* TaVH (010) (Cm, #8), 6.4 Å film: PET-OMat-S (machine-learned potential) specific surface energy 2.34 J m⁻²
* ullmannite-type PdSbS (001), 12.5 Å film: r²SCAN (remark: doubtful: it includes the strain energy of another functional's geometry) specific surface energy 0.50 J m⁻²
* ordered Hf0.5Zr0.5Se2 (11-20) (R-3m, #166), 7.5 Å film: MACE-MPA-0 (machine-learned potential) specific surface energy 0.38 J m⁻²
* wurtzite GaAs (10-10) (P63mc, #186), 10.3 Å film: PET-OMAD-S+D3(BJ) (machine-learned potential) specific surface energy 0.85 J m⁻²; vs experimental value: GaAs (F-43m): surface energy = 0.76 J/m² (single crystal, (110) face, double cantilever beam)
* Al3As2Sb (P3m1), (11-20) surface, 6.2 Å film: r2SCAN+rVV10 (remark: doubtful: it includes the strain energy of another functional's geometry) specific surface energy 0.88 J m⁻²
* Mn3Sn (0001) (P63/mmc, #194), 8.5 Å film: MACE-MPA-0 (machine-learned potential) specific surface energy 1.22 J m⁻²
* CdO (F-43m), (110) surface, 5.4 Å film: PBE (remark: doubtful: it includes the strain energy of another functional's geometry) specific surface energy 0.73 J m⁻²; vs experimental value: CdO (Fm-3m): mean surface energy = 0.5 J/m² (rough surface enthalpy from heat of dissolution of powder, heat of solution calorimetry)
* HfSnS4 (110) (Imma, #74), 7.7 Å film: PBE (remark: doubtful: it includes the strain energy of another functional's geometry) specific surface energy 0.36 J m⁻²
* TaW2 (10-10) (P-3m1, #164), 3.9 Å film: PET-MAD-S 1.6 (machine-learned potential) specific surface energy 3.40 J m⁻²
* VWMoSi6 (100) (Fmm2, #42), 4.5 Å film: SevenNet-l3i5 (machine-learned potential) specific surface energy 1.35 J m⁻²
* AuCu3-type LaTl3 (111), 11.1 Å film: SevenNet-0 (machine-learned potential) specific surface energy 0.38 J m⁻²
* PdAu (001) (P2/m, #10), 11.5 Å film: EAM (force field) specific surface energy 1.18 J m⁻²
* AuCd-type MoIr (110), 10.6 Å film: PET-MAD-S 1.6 (machine-learned potential) specific surface energy 3.27 J m⁻²
* CoAgCu2 (11-20) (P-6m2, #187), 7.8 Å film: r²SCAN (remark: doubtful: it includes the strain energy of another functional's geometry) specific surface energy 1.34 J m⁻²
* TaWMo (11-20) (P3m1, #156), 6.8 Å film: PET-OMat-S (machine-learned potential) specific surface energy 2.86 J m⁻²
* TiNiSi2 (100) (Pmmn, #59), 7.7 Å film: PBEsol specific surface energy 1.51 J m⁻²
* PtNiSi2 (Pmn21), (010) surface, 16.2 Å film: PET-OMat-S (machine-learned potential) specific surface energy 1.59 J m⁻²
* Mg4AlSb (11-20) (R-3m, #166), 7.0 Å film: SevenNet-0 (machine-learned potential) specific surface energy 0.47 J m⁻²
* BaSrZnAs2 (11-20) (P3m1, #156), 6.6 Å film: PBEsol specific surface energy 0.46 J m⁻²
* HfO2 (100) (P42/nmc, #137), 7.1 Å film: MACE-MPA-0 (machine-learned potential) specific surface energy 0.97 J m⁻²
* face-centered cubic Rh (001), 3.8 Å film: MEAM (force field) specific surface energy 2.91 J m⁻²
* YScAlN3 (11-20) (P3m1, #156), 9.5 Å film: PBE (remark: doubtful: it includes the strain energy of another functional's geometry) specific surface energy 1.99 J m⁻²
* In2GaPAs2 (100) (Imm2, #44), 8.4 Å film: PW91 (remark: doubtful: it includes the strain energy of another functional's geometry) specific surface energy 0.49 J m⁻²
* rock-salt AgCl (Fm-3m), (001) surface, 16.6 Å film: LDA (remark: doubtful: it includes the strain energy of another functional's geometry) specific surface energy 0.44 J m⁻²
* Mg3Au (0001) (P63/mmc, #194), 17.1 Å film: MACE-MPA-0 (machine-learned potential) specific surface energy 0.78 J m⁻²
* WRuO4 (100) (Cmmm, #65), 6.8 Å film: PBEsol specific surface energy 1.27 J m⁻²
* YNbO4 (100) (P21, #4), 5.1 Å film: SevenNet-0 (machine-learned potential) specific surface energy 0.78 J m⁻²
* HfSiC2 (10-10) (P63mc, #186), 14.6 Å film: PBEsol (remark: doubtful: it includes the strain energy of another functional's geometry) specific surface energy 1.51 J m⁻²
* rutile VO2 (P42/mnm), (100) surface, 11.3 Å film: r²SCAN (remark: doubtful: it includes the strain energy of another functional's geometry) specific surface energy 0.74 J m⁻²
* FePd2Ni4 (100) (C2/m, #12), 4.2 Å film: PBEsol specific surface energy 2.20 J m⁻²
* InCu2Sb (11-20) (P-6m2, #187), 10.5 Å film: PBE specific surface energy 0.74 J m⁻²
* FeB-type TiSi (010), 7.2 Å film: PBE (remark: doubtful: it includes the strain energy of another functional's geometry) specific surface energy 1.94 J m⁻²